With PBE0@PBE, we obtain for GaAl₂PAs₂ (#44) a theoretical band gap of 2.79 eV.
With HSE06, we obtain for a sheet of NiClBr (180°-twisted bilayer, Cl-on-Ni stacking) a theoretical band gap of 3.07 eV.